Computed values

lone Mo adatom on the Mn-alloyed Cu(100) surface, with Mn in 25% of top-layer sites
functional: RPBE
remark: not checked against measurements; functionals disagree on its spin; the added element's arrangement is assumed
exchange diffusion barrier with a surface atom: 0.677 eV